Simulation summary

With DFT-r2SCAN, we obtain for orthorhombic NbRh2 [Cmmm] a ρ of 11.08 g/cm3, an average nearest-neighbour interatomic distance of 2.692 Å, an a of 3.899 Å, a unit cell dimension b of 11.99 Å, a length of lattice vector c of 3.830 Å and an average Nb-site bond length (12 nearest neighbors) of 2.785 Å.
Calculations on cubic Cu5Sn [F-43m] with DFT-PBEsol yield an electron-phonon interaction constant lambda of 0.702 and an electron mean free path at 300 K of 5.558 nm.
With Stillinger-Weber (force field), we obtain for rhombohedral CdHgSTe [R3m] a second-order elastic constant C44 of 19.67 GPa, a ν (Hill average) of 0.317, a polycrystalline longitudinal sound velocity of 3.364 km/s, an aggregate shear-wave velocity V_S of 1.742 km/s and a θ_D from elastic constants of 188.9 K.
With DFT-PBEsol, we obtain for rhombohedral NaMgZnBO3Br2 [R3] an electron band mass of 0.42 m_e.
With DFT-PBEsol, we obtain for monoclinic Cu2CdSiS2Te2 [C2] (+1% uniaxial strain along [001]) a frequency of the lowest Γ-point optical mode (negative values denote imaginary frequencies) of 49.49 cm⁻¹.
With Stillinger-Weber (force field), we obtain for orthorhombic CdHg3SeTe3 [Amm2] a frequency of the lowest Γ-point optical mode (negative values denote imaginary frequencies) of 41.19 cm⁻¹.
Calculations on trigonal Cd3HgSe3Te [P3m1] with r2SCAN+D3(BJ) (remark: doubtful: the gap is so narrow that the bands may be crossed or inverted) yield a calculated electronic band gap of 0.1 eV.
With BLYP, we obtain for monoclinic Pb2Ge2SeSTe2 [Pm] (remark: doubtful: the cells may differ in a second way, such as a distortion that only some of them made, so their differences needn't come from the stated change) a volume per atom of 35 Å³ per atom.